{"formula": "Ta2Nb2C3", "sg": "R3m", "xc": "PET-MAD-S 1.6 (machine-learned potential)", "formation energy [eV/atom]": -0.69}
{"formula": "hexagonal YNiRh", "sg": "P-6m2", "xc": "GGA-PBEsol", "volume [Å³/atom]": 17.7}